First-principles data

OH-covered monoclinic HfO2(-111) (2.3 terminal OH nm⁻², 2.3 bridging OH nm⁻²), band of the Hf-O stretch of O bonded to Hf and Si (mixed with the antisymmetric Hf-O stretch of O bonded to three Hf and Si; Si-O stretch of O bonded to three Hf and Si; one mode per cell) at the reacting site after the step O-H* + Si(nPr)Cl3 → O-Si(nPr)Cl2* + HCl, cell covering 1.3 square nanometres
functional: rev-vdW-DF2
remark: the product may have lower forms
d_avg of the bonds involved in the stretching mode: 2.063 Å